When a surface Mo atom (bonded to 10 Mo, and to F of the adsorbate; 0.1 Å above the adsorbate-free surface's top heavy atom; one of 5 alike) beside reacted SiF4 (split into F3Si (on Mo) and F (on Mo)) on clean Mo(110) (adsorbed at a surface density of 0.89 × 10¹⁴ per cm²) is calculated with RPBE ΔSCF on r²SCAN+rVV10 geometries (remark: its lab check passed, but had no case like this; other products may be lower), the Mo 3d5/2 core-level binding energy relative to E<sub>F</sub> (calibrated against one experimental peak) is 227.82 eV and the Mo 3d5/2 relative binding energy (substrate line set to zero) is -0.08 eV.